Calculated properties

amorphous In-Ga-Zn-O (In:Ga:Zn = 2:1:1), O atom (bonded to 3 In and 1 Ga; 2.62 Å from the defect) at an O vacancy holding two H (charge +2; as one H on metal and a hydroxyl; the missing O was bonded to 1 In, 1 Ga and 2 Zn; nearest metals In at 1.8 Å, Zn at 2.0 Å, Zn at 2.2 Å, Ga at 2.4 Å and Zn at 3.6 Å) by r²SCAN (remark: such values missed their lab check; a learned potential made the glass) -> ¹⁷O C_Q 1.97 MHz, quadrupole asymmetry parameter η 0.55
low-density amorphous InGaZnO4 (4.75 g/cm³), O atom (bonded to 1 In, 1 Ga and 1 Zn; 3.74 Å from the defect) at an O vacancy holding one H (charge -1; as H on metal; the missing O was bonded to 1 In and 2 Ga; nearest metals Ga at 1.6 Å, Ga at 1.8 Å, In at 2.3 Å, Zn at 3.2 Å and Zn at 3.2 Å) by LAK on r2SCAN geometries (remark: such values missed their lab check; a learned potential made the glass; metals trap two of the electrons, and in HSE06 such forms are almost never as stable as charge +1) -> ¹⁷O C_Q 4.42 MHz
Ga2O3 in the amorphous state, O atom (bonded to 3 Ga at 1.83 to 1.93 Å) (the lower in coupling of 2 such), defect-free, quenched sample 2 by HSE06 on r2SCAN geometries (remark: such values missed their lab check; a learned potential made the glass) -> ¹⁷O C_Q 6.06 MHz
amorphous In-Ga oxide (In:Ga = 3:1), O atom (bonded to 3 In at 2.05 to 2.18 Å), defect-free, quenched sample 1 by LAK on r2SCAN geometries (remark: such values missed their lab check; a learned potential made the glass) -> ¹⁷O C_Q 5.52 MHz
amorphous In-Ga-Zn-O (In:Ga:Zn = 1:3:6), O atom (bonded to 1 Ga and 2 Zn; 2.81 Å from the defect) at interstitial H (charge -1; as H on metal; nearest metals Ga at 1.7 Å, Zn at 1.8 Å, Ga at 2.2 Å, Ga at 2.6 Å and In at 3.5 Å) by r²SCAN (remark: such values missed their lab check; a learned potential made the glass; usually not the lowest form at this charge) -> ¹⁷O C_Q 4.31 MHz, quadrupole asymmetry parameter η 0.39
amorphous In-Zn oxide (In:Zn = 1:1), O atom (bonded to 1 In and 3 Zn; 3.10 Å from the defect) at interstitial H (charge -1; as a hydroxyl; nearest metals Zn at 2.4 Å, Zn at 2.6 Å, Zn at 2.7 Å, Zn at 2.7 Å and Zn at 2.9 Å) by r²SCAN (remark: such values missed their lab check; a learned potential made the glass; it may ionize in a larger cell; metals trap two of the electrons, and in HSE06 such forms are almost never as stable as charge +1; includes a lasting rearrangement of the glass) -> ¹⁷O C_Q -1.55 MHz, quadrupole asymmetry parameter η 0.58
amorphous In-Ga-Zn oxide (In:Ga:Zn = 10:1:1), O atom (bonded to 2 In and 1 Ga; 3.00 Å from the defect) at interstitial H (charge -1; as a hydroxyl; nearest metals Ga at 2.4 Å, In at 2.8 Å, In at 3.0 Å, In at 3.1 Å and In at 3.1 Å) by LAK on r2SCAN geometries (remark: such values missed their lab check; a learned potential made the glass; metals trap two of the electrons, and in HSE06 such forms are almost never as stable as charge +1; includes a lasting rearrangement of the glass) -> ¹⁷O C_Q 3.44 MHz
amorphous In-Zn mixed oxide with a molar In-to-Zn ratio of 1:2, O atom (bonded to 3 Zn; 3.07 Å from the defect) at interstitial H (charge -1; as a hydroxyl; nearest metals Zn at 2.5 Å, Zn at 2.5 Å, Zn at 2.7 Å, In at 2.9 Å and Zn at 3.1 Å) by HSE06 on r2SCAN geometries (remark: such values missed their lab check; a learned potential made the glass; it may ionize in a larger cell; metals trap two of the electrons, and in HSE06 such forms are almost never as stable as charge +1; includes a lasting rearrangement of the glass) -> ¹⁷O C_Q 4.36 MHz